Relaxed structures from a DFT study of the reaction chd* → cyclo[CH2CHCHCHCHCH]* + H* on Rh(111) precovered with 3.0 PF3 per nm²

They can include metastable forms and reference structures, such as a clean host or a free molecule. Learned potentials proposed many of the starting structures, and made any amorphous part.

A slab (F9P3Rh64), relaxed in rev-vdW-DF2 with the first 32 atoms held:
76
Lattice="10.7803 0 0 -5.3901 9.336 0 0 0 25" pbc="T T F"
Rh 0 1.556 6
Rh 2.695 1.556 6
Rh 5.39 1.556 6
Rh 8.085 1.556 6
Rh -1.347 3.89 6
Rh 1.347 3.89 6
Rh 4.043 3.89 6
Rh 6.738 3.89 6
Rh -2.695 6.224 6
Rh 0 6.224 6
Rh 2.695 6.224 6
Rh 5.39 6.224 6
Rh -4.043 8.558 6
Rh -1.348 8.558 6
Rh 1.348 8.558 6
Rh 4.043 8.558 6
Rh 1.347 0.778 8.2
Rh 4.043 0.778 8.2
Rh 6.738 0.778 8.2
Rh 9.433 0.778 8.2
Rh 0 3.112 8.2
Rh 2.695 3.112 8.2
Rh 5.39 3.112 8.2
Rh 8.085 3.112 8.2
Rh -1.347 5.446 8.2
Rh 1.347 5.446 8.2
Rh 4.043 5.446 8.2
Rh 6.738 5.446 8.2
Rh -2.695 7.78 8.2
Rh 0 7.78 8.2
Rh 2.695 7.78 8.2
Rh 5.39 7.78 8.2
Rh 2.693 0.008 10.38
Rh 5.39 0 10.377
Rh 10.774 -0.001 10.363
Rh 1.351 2.333 10.376
Rh 4.035 2.331 10.381
Rh 6.723 2.338 10.364
Rh 9.43 2.33 10.362
Rh 0.001 4.673 10.363
Rh 2.691 4.674 10.362
Rh 5.378 4.677 10.377
Rh 8.075 4.674 10.358
Rh -1.358 7.013 10.365
Rh 1.352 7.015 10.377
Rh 4.042 7.002 10.377
Rh 6.724 7.006 10.379
Rh 2.687 9.327 10.375
Rh -0.031 1.566 12.525
Rh 5.39 1.578 12.527
Rh 8.083 1.575 12.52
Rh -1.359 3.895 12.525
Rh 1.324 3.911 12.528
Rh 4.03 3.9 12.521
Rh 6.743 3.882 12.524
Rh -2.687 6.223 12.527
Rh -0.019 6.215 12.52
Rh 2.676 6.215 12.527
Rh -1.364 8.545 12.529
Rh -4.054 8.564 12.521
Rh 4.044 8.577 12.527
Rh 2.681 1.564 12.705
Rh 5.387 6.226 12.711
Rh 1.337 8.566 12.706
P 2.632 1.57 14.842
P 5.386 6.191 14.849
P 1.366 8.604 14.843
F 2.968 0.245 15.629
F 6.024 0.433 15.617
F 1.294 1.928 15.595
F 3.588 2.541 15.637
F 6.291 5.149 15.611
F 4.041 5.907 15.624
F 5.825 7.479 15.646
F 2.748 8.694 15.601
F 0.757 7.396 15.652
